Simulation summary

Q: What does PBE+D3 give for Sb2Se [P4/nmm]?
A: The calculated energy gap is 0.0 eV.

Q: What does PBE0@PBE give for ordered GaP0.375As0.375Sb0.25 [Pm] (shear strain of +3.6% between the [001] and [010] directions) (remark: doubtful: a single step from semilocal orbitals may not be sound here)?
A: The calculated energy gap is 1.4 eV.